Calculated properties

[r2SCAN+rVV10] β-ZrF4 (-111) surface, ligand transfer F* + Zn(C2H5)2 → C2H5* + ZnF(C2H5), which hands C2H5 to a top Zr atom (originally bonded to 6 F), 1.80 nm^2 surface supercell: C-Zr separation at the saddle point (bond formed in the reaction) = 2.37 Å, Zn-F separation at the saddle point (bond formed in the reaction) = 2.26 Å, r(Zn-C) at the TS, bond broken = 2.15 Å, lower bound on the imaginary frequency of the transition state = 19 cm⁻¹